palladium phosphide sulfide in Pbcn | r²SCAN+rVV10 | magnetization M 0.00 μ_B/atom
MnBe2 in Fd-3m | r2SCAN | magnetization M 0.00 μ_B/atom